Computed values

## orthorhombic KRhS4U2 (space group #63)
r²SCAN results
volume: 23 Å³/atom

## orthorhombic Au3Sr (space group #62)
r²SCAN results
volume: 23 Å³/atom